DFT results

| Formula | Space group | System | Theory | Remark | Result | observed |
|---|---|---|---|---|---|---|
| process Si2Br6(g) + e⁻ → SiBr3SiBr2(g) + Br⁺(g) + 2e⁻ | - | parent molecule: hexabromodisilane | PBE0-D3(BJ)//ωB97X-D3(BJ) | not checked against measurements | thermodynamic threshold energy at 0 K 15.46 eV | - |
| O vacancy with 2 La occupying the place of 2 neighboring Hf in the interfacial region of amorphous HfO2 on amorphous In3GaZn2O8 | - | in the amorphous HfO2, 0.1 Å away from interface 1 | DFT-r2SCAN | one site in one model; one charge is only metastable; the same calculation in HSE06 missed its lab check | ε(+1/0) − E_VBM, a-In3GaZn2O8 -0.03 eV | - |
| (101) face of alpha-cristobalite SiO2 carrying 4.9 hydroxyls per square nanometre as single silanols | - | C atom (in C7H9O2Si; bonded to H and 2 C; one of 5 alike) of the adsorbed product of the step O-SiPh(OMe)2* + H2O → O-SiPh(OH)(OMe)* + MeOH (earlier: SiPh(OMe)3 binds at O-H and loses OMe as MeOH), adsorbate coverage of 0.61 per nm² | HSE06 ΔSCF on r²SCAN+rVV10 geometries | not checked against measurements; the product may have lower forms | core-level C 1s binding-energy shift (relative to C bonded to H and 2 C in gaseous SiPh(OMe)3, 1.39 and 1.40 Å from its heavy neighbours) 0.16 eV | - |
| diamond cubic silicon | - | Co_i | G0W0 from r²SCAN + r²SCAN relaxation energies | a lower state may be missing; less sure for a partly filled d or f shell; a charge may not be stable; a doubtful quasiparticle; not converged with the cell's size; not checked against measurements | acceptor ionization energy (−/0) 1.11 eV | Si (Fd-3m): defect level below the conduction band 0.4 eV (for Co, acceptor, assigned to interstitial Co, site assignment unconfirmed) |
| Cu (copper) | Fm-3m, no. 225 | Ru-O pair (Ru on Cu's site and interstitial O), separated by 2.00 Å, 4 host atoms adjacent to both, 5 Cu around O, 108-site supercell | PBEsol on rescaled r²SCAN geometries | not checked against measurements | E_bind (> 0 attractive, < 0 repulsive) 0.044 eV | - |
| clean (100) surface of TiN | - | MoO2Cl2 adsorbed on a full inhibitor layer of 1-hexyne (bound by BuCCH → C6H9* + ½ H2; 5.6 per nm²), less one molecule per cell,, 1.78 nm² surface unit cell | r²SCAN+rVV10 | it binds more strongly between the inhibitors | d(Mo_mol···H_inh), shortest 3.18 Å; Δz of the precursor's Mo from the undisturbed layer's top heavy atom, positive above it 0.6 Å; net charge of the adsorbed molecule by Bader charge analysis -0.31 e | - |
| 5-cation-layer unsupported (110) slab of polar Pmn2_1 HfO2 | - | Miller indices referred to a 3.4 × 5.1 × 3.8 Å cell, clean surface | one-shot HSE06 on r²SCAN+rVV10 orbitals and geometries | not checked against measurements; the k-mesh can miss a band edge | average ionization potential of the two surfaces 7.61 eV; E_ea averaged over the two sides 2.34 eV; calculated VBM–CBM gap (counting any surface states) 5.3 eV | - |
| oxygen vacancy near the a-SiO2/a-InGaZnO4 interface (model 2) | - | 1.8 Å into the amorphous SiO2 from interface 1, total charge 0, reaction: Si-Si + a free H atom → Si• + H-Si, or a bridge of H | DFT-r2SCAN | one path at one site in one model; may include a change elsewhere in the stack; only H's modes are counted; not checked against measurements | ZPE correction to E_a,fwd with ordinary hydrogen (protium) -0.004 eV; ΔE_ZPE‡ (forward, D) -0.003 eV; ZPE correction to the reverse activation energy (H) -0.185 eV; ΔZPE of the reverse barrier with deuterium -0.131 eV; ZPE(final state) − ZPE(initial state), H isotope 0.181 eV; zero-point energy correction to the reaction energy, with deuterium 0.128 eV | - |
| fcc Cu(111)/bcc W(110)/fcc Cu(111) trilayer with a spacer 2 atomic planes thick | - | stack listed bottom to top, 9:7:9 surface unit cells, maximum strain 1.7%, twist between close-packed rows of successive crystals 7° then 7°, leads aligned | r²SCAN + Landauer transport | this method missed its lab check on sharp joins of pure metals; an idealized interface | resistance-area product 0.757 fΩ m²; mean electron reflection probability 45.8 %; Landauer conductance per unit area 0.6044 ×10¹⁵ S/m² | - |
| alpha-gallium(III) nitride | - | K_Ga, μ_tot(q = 0) = 2 μB, μ_tot(q = -1) = 1 μB | DFT-r2SCAN | the spin is unsure; this method missed its lab check | acceptor ionization energy (−/0) 0.71 eV; acceptor level (−/0) below E_c 1.65 eV | - |
| the transition state of the gas-phase reaction H2O + cyclo[CH2SiH2CH2SiH2] → CH3SiH2CH2SiH2OH | - | singlet path; second reactant: a molecular model of a carbosilane ring of two Si; surface modeled: a low-k organosilicate | ωB97X-D3(BJ) | - | forming Si–O bond length 1.90 Å; Si–O Mayer bond order (forming bond) 0.60 | - |
| Cl-doped amorphous In-Zn-O (one Cl_O, In:Zn = 1:1) | - | originally four-coordinate O site, 1.96 Å to Zn, 2.09 Å to In, 2.14 Å to In, 2.22 Å to Zn | DFT-HSE06 | a learned potential made the glass; not checked against measurements; one site in one model; includes a lasting rearrangement of the glass | transition level (−/+) below E_c -1.15 eV | - |
| the reaction CF2C(O)O* → CFC(O)O* + F* on Ru(0001) | - | - | harmonic transition-state theory on r²SCAN+rVV10//rev-vdW-DF2 | the same calculation in rev-vdW-DF2 missed its lab check on barriers | log₁₀ of the forward rate constant k_f (s⁻¹) at 200 °C 8.2; log₁₀ of the forward rate constant k_f (s⁻¹) at 300 °C 9.0; log₁₀ of the forward rate constant k_f (s⁻¹) at 400 °C 9.6; log10(k_rev/s⁻¹) at 300 °C, per site at unit coverages 6.2 | - |
| aqueous-phase Si–N bond breaking by HF in silicon nitride modeled by the Si(NH2)2F-NHSiH3 cluster | - | 6 additional explicit water molecules, 1 M etchant, associative mechanism | r²SCAN-D4/SMD//B3LYP-D4 | this method missed its lab check; probably overstates the barrier, as another protonated group would leave first; ωB97M-V's Si-N barriers are far below those from measured etch rates | largest free energy barrier at 25 °C measured from the reactants or any preceding minimum 54.6 kJ mol⁻¹; log₁₀(k_TST/s⁻¹) per bond (25 °C, [etchant] = 1 M) 3.2 | - |
| process ReOF3(g) + e⁻ → ReF3(g) + O⁺(g) + 2e⁻ | - | - | PBE0-D3(BJ)//ωB97X-D3(BJ) | not checked against measurements | thermodynamic threshold energy at 0 K 19.97 eV | - |
| intermediate of the gas-phase ligand exchange Ti(N(CH3)2)4 + AlH(CH3)2 → TiH(N(CH3)2)3 + Al(N(CH3)2)(CH3)2 | - | 2S+1 = 1, both reactant-side and product-side bonds present | PBE0-D3(BJ)//ωB97X-D3(BJ) | not checked against measurements | enthalpy change from the free reactants at 298 K -132.6 kJ mol⁻¹ | - |
| Ni2Si | Pnma | free-standing 0.48 nm diameter [001] nanowire, 12 atoms per repeat, as Ni8Si4, 300 K, current along the wire | DFT-r2SCAN | not checked against measurements; magnetic here, unlike the bulk, perhaps spuriously; functionals differ widely on its moments; its moments gain little, and may vanish with more k-points | ballistic conductance at -0.2 eV relative to the Fermi level 2.96 G₀; ballistic conductance at -0.1 eV relative to the Fermi level 2.23 G₀; ballistic conductance at +0.1 eV relative to the Fermi level 1.90 G₀; ballistic conductance at +0.2 eV relative to the Fermi level 1.81 G₀ | - |
| β-Si3N4 | P63/m | N on Si's site, charge +2, Cs symmetry, local vibrational mode: the 2nd highest of 4 | PBEsol at r²SCAN's lattice | may lie within the host's longitudinal optical band | harmonic wavenumber ν̃ 1152 cm^-1 | - |
| rutile TiO2 with 2 La for Ti and 1 O vacancy in 8 formula units | - | lowest arrangement found, (110) film at 0% biaxial strain, space group P1, the ideal rutile cell's axes a ≤ b | PBEsol on r²SCAN+rVV10 geometries | not checked against measurements; the rutile cell is partly reconstructed; for one orientation of the dopants | avg. Ti Born effective charge (BEC, aa component) 4.70 e; bb component of the Born effective charge tensor averaged over Ti sites 4.81 e; mean Ti Born charge Z* parallel to the c axis 5.52 e; avg. La Born effective charge (BEC, aa component) 4.20 e; bb component of the Born effective charge tensor averaged over La sites 4.40 e; mean La Born charge Z* parallel to the c axis 4.65 e | - |
| the gas-phase ion-pair formation e⁻ + Ru(OAc)3 → Ru(OAc)2⁺ + OAc⁻ + e⁻ | - | - | ωB97M-V//ωB97X-D3(BJ) | not checked against measurements | thermodynamic threshold energy at 0 K 8.13 eV | - |
| reaction Ni(acac)* + H* → Ni* + Hacac* on Ni/Si-terminated NiSi(111) | - | Hacac: acetylacetone (enol), acac: acetylacetonate | optB88-vdW//rev-vdW-DF2 | this method puts whole depositions too far uphill | energy change of the surface reaction, each species adsorbed on its own 0.82 eV | - |
| CH3NH2 adsorbed on the Mo(321) surface | - | - | r²SCAN+rVV10//rev-vdW-DF2 | the same calculation in rev-vdW-DF2 missed its lab check | surface binding energy of the adsorbate, E_b (negative if bound) -1.49 eV; reaction energy to form it from the gases CH4, NH3 and H2 -0.34 eV | - |
| atomic Cl adsorbed on bare zinc-blende ZnS(110) | - | coverage 0.82 per nm² | HSE06-D3//r²SCAN+rVV10 | the same calculation in r2SCAN+rVV10 missed its lab check; the gap nearly closes, so it's sensitive to the cell and method | adsorption energy, negative when adsorption is favourable -1.01 eV; ΔE_ads relative to ½ Cl2(g) 0.30 eV | - |
| amorphous Al2O3 with 7.2 OH/nm² | - | reaction O-H* + AlMe3 → O-AlMe2* + CH4 (AlMe3 = trimethylaluminium) at a full inhibitor layer of (dimethylamino)trimethylsilane (bound by SiMe3(NMe2) + H* → SiC3H9* + C2H7N; 2.7 per nm²), less one molecule per cell,, 1.11 nm² surface unit cell | r²SCAN+rVV10 | one patch of a glass that a learned potential made; the slab has a lower form | reacting H–C bond distance at the saddle point 1.45 Å; reacting Al–O bond distance at the saddle point 2.88 Å; reacting O–H bond distance at the saddle point 1.19 Å; reacting Al–C bond distance at the saddle point 2.11 Å | - |
| the gas-phase ion-pair formation e⁻ + GeMe3(NEt2) → GeMe2(NEt2)⁺ + CH3⁻ + e⁻ | - | - | B2GP-PLYP-D3(BJ)//ωB97X-D3(BJ) | not checked against measurements | thermodynamic threshold energy at 0 K 8.78 eV | - |
| Ca-doped m-ZrO2 (P21/c), 9.38 cat% Ca, with 4.69% compensating O vacancies | - | zero stress, one Zr29Ca3O61 special quasirandom structure (SQS) | DFT-HSE06 | - | tr(ε^S)/3 (static, relative) 18.8; smallest principal value of ε_r^S (static) 16.6; intermediate principal clamped static permittivity ε^S 19.3; largest eigenvalue of the static dielectric tensor at fixed strain 20.5 | - |
| amorphous mixed oxide of indium, gallium and zinc in the atomic proportions 5:1:6 | - | Zn atom (bonded to 4 O; 3.93 Å from the defect) at an O vacancy (charge 0; the missing O was bonded to 1 In, 1 Ga and 2 Zn; nearest metals Ga at 1.5 Å, In at 2.0 Å, Zn at 2.1 Å, Zn at 2.8 Å and Zn at 2.9 Å) | DFT-r2SCAN | not checked against measurements; a learned potential made the glass; with the core hole its sign may differ | initial-state ΔBE(Zn 1s) vs. the Zn mean in the defect-free film 0.05 eV; initial-state contribution to the Zn 1s binding energy shift, referenced to the same atom with no defect present 0.26 eV | - |
| Al2Ca | Fd-3m, no. 227 | Vac_Ca | r²SCAN + dilute-defect thermodynamics | this method missed its lab check on diffusion in compounds | apparent defect formation energy at 300 °C, stoichiometric composition 1.46 eV; apparent defect formation energy at 300 °C, 0.2 at.% excess Al 0.56 eV; apparent defect formation energy at 300 °C, 0.2 at.% excess Ca 2.80 eV | - |
| gas-phase Co(SiCl3)(CO)3 fragmentation yielding Co(SiCl3)(CO)2 and CO | - | - | PBE0-D3(BJ)//ωB97X-D3(BJ) | not checked against measurements; the double hybrid and the other functionals disagree; a ground state's spin is unsure | bond dissociation energy at 0 K 1.39 eV | - |
| gas-phase reaction e + Al(O2CH)3 → Al(O2CH)2⁻ + O2CH (dissociative attachment, rearranged anion) | - | - | PBE0-D3(BJ)//ωB97X-D3(BJ) | not checked against measurements | thermodynamic threshold energy at 0 K 4.23 eV | - |
| [Fe(C2O4)(H2O)4](aq) | - | octahedral, quintet, ligand bound by 2 carboxyl O; ligand, in any protonation state: oxalate | B3LYP-D4/C-PCM with no outer waters | - | highest harmonic vibrational frequency 3833 cm^-1 | - |
| H interstitial in amorphous In-Ga-Zn-O (In:Ga:Zn = 4:1:1) | - | in charge state +1, bonded as H–O(Ga)(In)2 with O–Ga 2.05 Å and O–In 2.26, 2.34 Å, next O 1.77 Å from H | DFT-r2SCAN | a learned potential made the glass; this method's wavenumbers just missed their lab check | harmonic O-H stretching frequency 3223 cm^-1; O–H distance 0.991 Å; Bader net charge on hydrogen 0.62 e | - |